Computed values

Hf3ZrSeS3Te4 in Cm / DFT-LDA (remark: doubtful: it includes the strain energy of another functional's geometry) / ΔH_mix relative to Hf3ZrSe4Te4 (Cm) and Hf3ZrS4Te4 (Cm) -0.706 meV/atom